First-principles data

* elementary step SiCl4* → SiCl3* + Cl* on the Si termination of Mo3Si(110) at 11.8 nm⁻² N precoverage, 1.35 nm² cell: RPBE//rev-vdW-DF2 (remark: the surface itself rearranges; the layer rearranges into a higher form than its reference, and a lower one may exist; the layer rearranges into a lower form than its reference; the layer has a lower arrangement that the search missed; counts from the reactant's rearranged layer; may include a further rebuilding of the surface) reverse activation barrier from the separately adsorbed products 2.19 eV